Computed values

## amorphous SiO2 with 4.1 OH per nm², reaction [CH3O3S]* + Ru(EtCp)2 → EtCp* + [CH3O3S]Ru(EtCp) (Ru(EtCp)2 = bis(ethylcyclopentadienyl)ruthenium) at a full inhibitor layer of methanesulfonic acid (bound by MeSO3H + OH* → CH3SO3* + H2O; 3.4 per nm²), less one molecule per cell,, 1.45 nm² cell
rev-vdW-DF2//r2SCAN+rVV10 results
remark: not checked against measurements; from a constrained structure, not a true saddle; one patch of a glass that a learned potential made; the constraint may raise the top; the slab has a lower form
transition-state energy relative to the separated reactants: 2.93 eV
E_a from the adsorbed state: 3.72 eV

## one Ru atom on free-standing monolayer h-BN with a 21.8° tilt boundary of pentagons and heptagons, with N-N bonds
rev-vdW-DF2 on r2SCAN+rVV10 geometries results
remark: the same calculation in r2SCAN+rVV10 missed its lab check
−ΔE_ads at the most stable site, relative to the free atom: 2.20 eV
ΔE_min (ref. adatom on pristine sheet): -1.04 eV

## gas-phase dissociation MgMe2⁻ → MgMe + CH3⁻
ωB97M-V//ωB97X-D3(BJ) results
remark: not checked against measurements; the ion is at best metastable
energy change on dissociation at 0 K: 2.71 eV

## non-crystalline HfO₂ with 6.7 surface OH groups per square nanometer, reaction HfCl4 → HfCl3* + Cl* at a full inhibitor layer of HCOOH (bound by HCOOH + OH* → CHO2* + H2O; 6.7 per nm²), less one molecule per cell,, 10 Pa gas pressure, 1.19 nm² cell
transition-state theory on ωB97M-V//r2SCAN+rVV10 results
remark: not checked against measurements; from a constrained structure, not a true saddle; one patch of a glass that a learned potential made; with estimated vibrations
E_a(from adsorbed state, 250 °C) in the Arrhenius rate law: 0.70 eV
common logarithm of the forward reaction rate coefficient (per second, from the adsorbed state) at 250 °C: 6.0
base-10 logarithm of the per-site forward rate in s⁻¹ at 250 °C, assuming no reverse reaction: 4.1

## Co(CH₂CCH₂)(CO)₂ on the (0001) surface of cobalt
RPBE//rev-vdW-DF2 results
remark: the same calculation in rev-vdW-DF2 missed its lab check; some starts fell apart, so it may be short-lived
energy of formation from Co(s), CH₄(g), H₂O(g) and H₂(g): 8.24 eV

## reaction Ru(dmbd)(CO)3* → Ru(CO)3* + dmbd* on Al-terminated RuAl(100), dmbd: 2,3-dimethylbutadiene
harmonic transition-state theory on optB88-vdW//rev-vdW-DF2 results
remark: the same calculation in rev-vdW-DF2 missed its lab check on barriers; DFT didn't follow the whole path
log₁₀ of the forward rate constant k_f (s⁻¹) at 200 °C: 9.4
log₁₀ of the forward rate constant k_f (s⁻¹) at 300 °C: 10.1
log₁₀ of the forward rate constant k_f (s⁻¹) at 400 °C: 10.6
log10 k_b (s⁻¹ per site, unit coverages) at 300 °C: -15.4
base-10 logarithm of the reactive sticking coefficient at 300 °C: 0.0

## coherently strained Ni on Cu(100), 2 ML film
r2SCAN+rVV10 results
work function Φ: 5.03 eV
closest film–substrate contact to Cu, first film layer: 2.50 Å
Bader charge per atom in the first layer: -0.01 e
magnitude of the Hirshfeld spin moment per top-layer atom: 0.82 μ_B
top-layer ε_d relative to E_F: -1.70 eV

## CH₂CCHCCH adsorbed on IrAl(110) exposing both Al and Ir atoms
optB88-vdW//rev-vdW-DF2 results
remark: the same calculation in rev-vdW-DF2 missed its lab check on binding energies
ΔG_ads (harmonic approximation, 200 °C, 10 Pa): -1.78 eV
ΔG_ads (harmonic approximation, 300 °C, 10 Pa): -1.45 eV
ΔG_ads (harmonic approximation, 400 °C, 10 Pa): -1.12 eV

## OSG network (SiCOH) of composition Si₂₇C₁₈O₄₅H₅₄ with 1.5 silicon atoms per CH3 group, reaction Si-O + HCl → Si-Cl + H-O of one molecule with one Si-O bond, reaction product for one scissile bond of 1.63 Å, chosen for a low-energy TS, Si under attack linked to 3 O and 1 C, leaving-group O linked to 2 Si at 140° to that bond
r2SCAN+rVV10 results
remark: the glass is a bond-switching model
leaving-group distance d(Si–O_lg) at the attacked Si: 4.06 Å
Si–Cl distance (attacked atom to the molecule's Cl): 2.05 Å
Cl(molecule)–H(transferred) distance: 2.88 Å
O···H distance (leaving atom to transferred atom): 0.97 Å

## elementary step RuH(PF₂)₂(PF₃)₂* + * → RuH(PF₂)(PF₃)₂* + PF₂* on Ru(0001)
optB88-vdW//rev-vdW-DF2 results
remark: this method puts whole depositions too far uphill; a bond is so stretched that an adsorbate may be little more than its pieces
surface reaction energy ΔE, each adsorbate in its own cell: -0.10 eV

## O vacancy near the a-SiO₂/monolayer-MoS₂ interface, 1.8 Å from interface 1 in a-SiO₂, coordinated by 2 Si
HSE06+D3(BJ) results
remark: one site in one model; one charge is only metastable; not converged with the cell's size; this method missed its lab check
trap level E_t(+1/0) measured from E_V of the MoS₂ monolayer: -0.38 eV
transition level below conduction band of monolayer MoS2 (+1/0): 2.50 eV
(+1/0) charge transition level above the VBM of amorphous SiO₂: 2.32 eV
depth of the (+1/0) defect level below the conduction band edge of amorphous SiO₂: 5.15 eV

## clean Cu₂O(111) surface, ordered monolayer of C6H6O (R-OH → RO* + H*, R = phenyl, H* on a surface anion), 4.84 molecules/nm², 3 per cell
BEEF-vdW on rev-vdW-DF2 geometries results
remark: this kind of calculation missed its lab check; such changes were mostly too negative; a non-stoichiometric surface may be more stable; not every molecule is bonded to the surface; protons moved, so the layer isn't quite the equation's product; includes a rearrangement of the surface
ΔWF upon coating (vacuum-level offset, band bending not included): -0.23 eV

## polar orthorhombic (Pca21) Hf0.5Zr0.5O2 with Gd on 12.5% of the cation sites and compensating vacancies on 3.12% of the O sites, (001) film at -2% biaxial strain, one quasi-random Hf14Zr14Gd4O62 cell, single domain, axis 1 the long one and 3 along the polarization as counted from fluorite
PBEsol results
remark: not checked against measurements
stiffness tensor element c11: 374 GPa
stiffness tensor element c22: 375 GPa
stiffness tensor element c33: 399 GPa
stiffness tensor element c23: 149 GPa
stiffness tensor element c13: 138 GPa
stiffness tensor element c12: 184 GPa

## Zr-substituted perovskite SrTiO₃ (1 Zr on Ti sites per 4 formula units), fully strained (001) epi film on SrMoO₃, SG P1, pc axes a ≤ b
r2SCAN+rVV10 results
remark: not checked against measurements; for one orientation of the dopants; omits the quantum motion that keeps real SrTiO3 non-polar; includes local shifts around the defects
average polar displacement of Ti along a: 0.063 Å
average polar displacement of Ti along b: 0.062 Å
average polar shift of Ti in the c direction: 0.081 Å

## neutral Zr atom interacting with a neutral Re atom in vacuum, lowest state found, impact parameter b = 0, vs. E_cm
scalar-relativistic Hartree-Fock results
remark: not checked against measurements
r_min(E = 300 eV): 0.943 Å
r_min(E = 1000 eV): 0.707 Å
r_min(E = 3000 eV): 0.520 Å

## a-Si₃N₄ with 4.3 NH₂/nm² and 4.3 NH/nm², HfCl4 adsorbed on a full inhibitor layer of benzoic acid (bound by PhCOOH + NH2* → C7H5O2* + NH3; 4.3 per nm²), less one molecule per cell,, 10 Pa gas pressure, 1.16 nm² cell
transition-state theory on rev-vdW-DF2//r2SCAN+rVV10 results
remark: not checked against measurements; one patch of a glass that a learned potential made; the slab has a lower form; with estimated vibrations
log10 θ_eq of the intact molecule at 250 °C, neglecting reactions: -8.5

## SnO₂ (P42/mnm) doped on the Sn site at an atomic ratio Nb/(Nb + Sn) = 3.12% (8.6×10²⁰ cm⁻³), periodically doped with neutral impurities, r2SCAN cell parameters from before doping, excluding SOC
TASK on r2SCAN geometries results
remark: the same calculation in HSE06 missed its lab check; dopant states pin the Fermi level, so the carrier count is an estimate
theoretical doping-induced band gap change between the host-like band edges: 0.104 eV

## gas-phase reaction Al(iPr-amd)(C2H5)2 → Al(CH3CH(CH3)NC(CH3)NCHCH3)(C2H5)2 + CH3, iPr-amd: N,N'-diisopropylacetamidinate
a collision-limit estimate on ωB97M(2)//PBE0-D3(BJ) with Lindemann falloff results
remark: not checked against measurements
common logarithm of an upper bound to k in s⁻¹ at 300 °C, N₂ bath gas at 100 Pa: -10.6

## the gas-phase dissociative electron attachment e⁻ + PbBr3 → PbBr2⁻ + Br
CCSD(T)//ωB97X-D3(BJ) results
remark: not checked against measurements
thermochemical onset at 0 K: -1.13 eV

## C14 ScOs₂, cell and coordinates from the r²SCAN meta-GGA
r2SCAN results
areal ballistic conductance for transport normal to the (0001) plane: 0.954 ×10¹⁵ S/m²
areal ballistic conductance for transport normal to the (101̄0) plane: 0.474 ×10¹⁵ S/m²
areal ballistic conductance for transport normal to the (112̄0) plane: 0.482 ×10¹⁵ S/m²
areal ballistic conductance for transport normal to the (101̄1) plane: 0.671 ×10¹⁵ S/m²

## non-crystalline Ta₂O₅ with 4.7 surface OH groups per square nanometer, reaction O-H* + MoO2Cl2 → O-MoO2Cl* + HCl at a full inhibitor layer of ethanol (bound by EtOH + OH* → C2H5O* + H2O; 4.7 per nm²), less one molecule per cell,, 10 Pa gas pressure, 1.27 nm² cell
transition-state theory on ωB97M-V//r2SCAN+rVV10 results
remark: not checked against measurements; from a constrained structure, not a true saddle; one patch of a glass that a learned potential made; the products lie above the transition state; the slab has a lower form; with estimated vibrations
common logarithm of the forward reaction rate coefficient (per second, from the adsorbed state) at 400 °C: 9.0

## interstitial H in a stack of amorphous Al2O3 between Mo(110) electrodes, 5.9 Å from the electrode's outer plane at interface 1, in the amorphous Al2O3, 8.9×10¹³ per cm²
r2SCAN results
remark: one site in one model; only one void was searched; not checked against measurements
E_form (E_F = electrode Fermi level, μ referenced to molecular H₂): 0.53 eV

## wolfram (W) (Im3̄m, #229), [11̄0]-oriented step edge on the (110) face, vicinal (3 3 2̄), 4.7 Å terraces, step height 1 ML, no reconstruction, W site with CN = 9 for r_cut = 3.28 Å
PBEsol results
displacement Δz from the ideal bulk site along the outward normal of the vicinal surface: -0.12 Å
mean signed deviation of bond lengths from their bulk values: -2.3 %
occupied d-band center relative to the Fermi level: -2.47 eV

## 4H-carborundum, In at the C position (In_C), polytype 4H, C h-site, defect charge +2, spin 2S = 3, no carrier-phonon scattering, N_def = 1×10²⁰ cm⁻³, orientational average
HSE06 (partly with r2SCAN force constants) + T-matrix and Boltzmann transport results
remark: the same calculation in r2SCAN missed its lab check on dopants that give free carriers; the defect's scattering is probably a little low; leaves out scattering by the defect's spin or reorientation; from a small supercell, whose images affect the defect strongly
lattice thermal conductivity at 300 K with a boundary scattering length of 20 nm: 24.2 W/(m·K)
lattice thermal conductivity at 300 K with a boundary scattering length of 100 nm: 50.8 W/(m·K)
lattice thermal conductivity at 300 K with a boundary scattering length of 1000 nm: 84.1 W/(m·K)

## the reaction SiHN(CH3)2* → SiN(CH3)2* + H* on Si-terminated NiSi2(111)
harmonic transition-state theory on optB88-vdW//rev-vdW-DF2 results
remark: the same calculation in rev-vdW-DF2 missed its lab check on barriers
log₁₀ of the forward rate constant k_f (s⁻¹) at 200 °C: 8.6
log₁₀ of the forward rate constant k_f (s⁻¹) at 300 °C: 9.4
log₁₀ of the forward rate constant k_f (s⁻¹) at 400 °C: 10.0
log10 k_b (s⁻¹ per site, unit coverages) at 300 °C: 7.8

## SiCl4 adsorbed on bare AlN(10-10), coverage 1.08 per nm², intact
ωB97M-V//r2SCAN+rVV10 results
remark: not checked against measurements; at best metastable, as a reacted form is lower in r2SCAN+rVV10
E_ad (negative values indicate attraction to the surface): -0.84 eV

## amorphous In-Ga-Zn oxide (In:Ga:Zn = 4:2:3), O atom (bonded to 1 In and 2 Ga; 3.78 Å from the defect) at an O vacancy holding two H (charge 0; as two H on metals; the missing O was bonded to 3 In; nearest metals In at 2.0 Å, In at 2.2 Å, In at 2.3 Å, Ga at 3.0 Å and Zn at 3.1 Å)
r2SCAN results
remark: such values missed their lab check; a learned potential made the glass
¹⁷O quadrupole coupling constant (C_Q): 5.11 MHz
asymmetry parameter of the nuclear quadrupole interaction: 0.34

## Al substitution for Si at the (114)[11̄0] symmetric tilt GB in C11b-type WSi₂, Si-site substitution, d = 3.0 Å from the GB plane, GB area per solute 0.82 nm²
r2SCAN results
remark: not checked against measurements
segregation energy relative to a substitutional site in bulk WSi₂ (negative = favorable segregation): 0.08 eV

## TiN(111) with θ(O) = 1 at the next N sites and θ(H) = 1/3 on top of the O, aniline adsorbed, 10 Pa gas pressure, 0.93 nm² cell
transition-state theory on optB88-vdW//r2SCAN+rVV10 results
remark: not checked against measurements
log10 θ_eq of the intact molecule at 250 °C, neglecting reactions: -3.9

## β-Ga2O3 (C2/m), interstitial H, charge +1, no free-carrier scattering, averaged over directions
PBEsol (partly with r2SCAN force constants) + T-matrix and Boltzmann transport results
remark: the same calculation in r2SCAN missed its lab check on dopants that give free carriers; the defect's scattering is probably a little low; rough, as an atom is too loosely held to be harmonic
threshold defect concentration (10% decrease in lattice thermal conductivity κ_lat, 300 K): 7e+19 cm^-3

## amorphous 10:1:1 indium-gallium-zinc oxide, In atom (bonded to 6 O at 2.11 to 2.26 Å), quenched sample no. 2, free of defects
r2SCAN results
remark: such values missed their lab check, which had only other elements; a learned potential made the glass
C_Q (e²qQ/h) of ¹¹⁵In: -121 MHz
asymmetry parameter of the nuclear quadrupole interaction: 0.79

## CH₃CH(CH₃)NC(CH₃)NC(CH₂)CH₃* → CH₃CH(CH₃)NC(CH₃)NC(CH)CH₃* + H* on Co/Si-terminated CoSi(100)
RPBE//rev-vdW-DF2 results
remark: the top lies below the separated reactants or products
activation energy from the adsorbed reactant: 1.24 eV